Simulation summary

compound	space group	system	theory	remark	result	measured
PbSnZn2Se4	R3m	-	r2SCAN	-	formation enthalpy -0.5 eV/atom	-
NpIr2Si2	P4/nmm	+1.5% uniaxial strain along [001]	r2SCAN+SOC	not the ground state	net magnetization 0.7 Bohr magnetons per atom	-
alpha-mercury(II) sulfide	-	-1.5% biaxial strain in the (11-20) plane	HSE06+D3	doubtful: two programs disagree under rev-vdW-DF2	calculated direct band gap 2.524 eV	unstrained HgS (red HgS, P3121): band gap = 2.1 eV
PbCdZnSe3	P3m1	-	PBEsol	-	directional harmonic mean hole mass ⟨1/mh*⟩⁻¹ 0.586 mₑ	-